First-principles data

1. hydroxylated monoclinic HfO₂(1̄11) surface (2.3 terminal OH/nm², 2.3 bridging OH/nm²), surface O atom (bonded to Hf, and to Si of the adsorbate; accepting an H bond from O; level with the adsorbate-free surface's top heavy atom) beside the adsorbed product of the step O-H* + SiMe3Cl → O-SiMe3* + HCl, coverage 0.76 per nm²: r2SCAN on r2SCAN+rVV10 geometries (remark: the product may have lower forms) ground-state partial charge on O from Bader analysis -1.49 e, Bader atomic charge q(O) in the core-hole final state, hole charge counted -0.87 e
2. YNiSn (Pnma), r2SCAN structure, axes b < a < c: LAK + Boltzmann transport with a constant mean free path (remark: the same calculation in r2SCAN missed its lab check; so anisotropic that a polycrystal's value can lie far from the mean) ordinary RH (B ∥ a, B → 0, 295 K) 5.32 ×10⁻¹⁰ m³/C, ordinary Hall coefficient R0 at 295 K in a weak field parallel to b (negative for electron-like carriers) -0.603 ×10⁻¹⁰ m³/C, low-field ordinary Hall coefficient RH at 295 K for B ∥ c 3.08 ×10⁻¹⁰ m³/C, orientationally averaged weak-field ordinary Hall coefficient at 295 K 2.60 ×10⁻¹⁰ m³/C
3. clean Mo(110) surface, reaction Mo(CO)6 → Mo(CO)5* + CO* at a full inhibitor layer of butanal (bound by butanal → C4H7O* + ½ H2; 5.9 per nm²), 1.54 nm² cell: optB88-vdW//r2SCAN+rVV10 (remark: not checked against measurements; from a constrained structure, not a true saddle) ΔE‡ relative to the separated reactants 4.32 eV, activation barrier from the adsorbed state 4.93 eV, increase in TS energy caused by the inhibitor, relative to the uninhibited surface, each at its best site 8.64 eV
4. gas-phase dissociative ionization e⁻ + Ir(NMe2)2 → Ir(NMe2)⁺ + NMe2 + 2 e⁻: B2GP-PLYP-D3(BJ)//ωB97X-D3(BJ) (remark: not checked against measurements; a ground state's spin is unsure) thermochemical threshold at 0 K 10.69 eV